Li3Zn2 (R-3m)
functional: DFT-PBE
mean atomic volume: 15.1 A^3/atom